| formula | space group | functional | mixing energy relative to WRhNi4 and WIrNi4 in the F-43m structure [meV per atom] |
|---|---|---|---|
| intermetallic W2IrRhNi8 | #115 | MACE-MPA-0 (machine-learned potential) | 0.012 |